DFT results

| crystal | symmetry | functional | result |
|---|---|---|---|
| Na4LiVI8 | Cmmm | r2SCAN+U+rVV10 | electrons per atom (filled shells, V 3d) 3.5; band centre from the valence band top (filled shells, V 3d) -1.44 eV; electrons per atom (filled shells, I 5p) 5.6; band centre from the valence band top (filled shells, I 5p) -1.24 eV |
| GaZnPdNi | P4mm, #99 | DFT-r2SCAN | electrons per atom (filled shells, Ga 4s) 1.1; band centre from the Fermi level (filled shells, Ga 4s) -7.76 eV; electrons per atom (filled shells, Ga 4p) 2.5; band centre from the Fermi level (filled shells, Ga 4p) -4.47 eV |
| Ga₃RhLa₃ | C2/m, #12 | DFT-r2SCAN | electrons per atom (filled shells, Ga 4s) 1.1; band centre from the Fermi level (filled shells, Ga 4s) -6.13 eV; electrons per atom (filled shells, Ga 4p) 2.1; band centre from the Fermi level (filled shells, Ga 4p) -1.79 eV |
| Ga₄In₂Sr₃ | C2/m, #12 | DFT-r2SCAN | electrons per atom (filled shells, In 5s) 1.1; band centre from the Fermi level (filled shells, In 5s) -5.82 eV; electrons per atom (filled shells, In 5p) 2.5; band centre from the Fermi level (filled shells, In 5p) -2.04 eV; electrons per atom (filled shells, Ga 4s) 1.1; band centre from the Fermi level (filled shells, Ga 4s) -6.47 eV |
| Ba3In2Ga2 | Immm | DFT-r2SCAN | electrons per atom (filled shells, Ga 4s) 1.2; band centre from the Fermi level (filled shells, Ga 4s) -6.04 eV; electrons per atom (filled shells, Ga 4p) 2.5; band centre from the Fermi level (filled shells, Ga 4p) -1.96 eV |
| Cu₂AgAsS₄ | I-42m, #121 | DFT-r2SCAN | electrons per atom (filled shells, As 4p) 2.7; electrons per atom (filled shells, S 3p) 4.7; band centre from the valence band top (filled shells, S 3p) -4.18 eV |
| NbCrBa₂O₆ | P6₃/mmc, #194 | r2SCAN+U | electrons per atom (filled shells, Ba 5p) 5.9; band centre from the valence band top (filled shells, Ba 5p) -11.24 eV; electrons per atom (filled shells, Cr 3d) 4.1; band centre from the valence band top (filled shells, Cr 3d) -2.05 eV; electrons per atom (filled shells, Nb 4d) 2.6; band centre from the valence band top (filled shells, Nb 4d) -4.54 eV |
| Bi₄In₅Mg₂ | P2/m, #10 | r2SCAN+rVV10 | electrons per atom (filled shells, In 5s) 1.5; band centre from the Fermi level (filled shells, In 5s) -4.44 eV; electrons per atom (filled shells, In 5p) 1.6; electrons per atom (filled shells, Bi 6s) 1.8; band centre from the Fermi level (filled shells, Bi 6s) -10.79 eV; electrons per atom (filled shells, Bi 6p) 3.5 |